First-principles data

Q: What does PBE give for Al4SbAs3 (P-43m)?
A: The volume is 25.1 Å³/atom.

Q: What does PBEsol give for Mg8S6TeSe (Pm)?
A: The volume is 24.1 Å³/atom.

Task: estimate the LDA result for Ba2Sr2MoRuO8 (Amm2).
Answer: formation energy -2.83 eV/atom

Q: What does PBEsol give for Cr2In (I4/mmm)?
A: The density of states within about 0.2 eV of the Fermi level is 0.905 states/eV per atom and the mean Fermi velocity is 2.878 10⁵ m/s.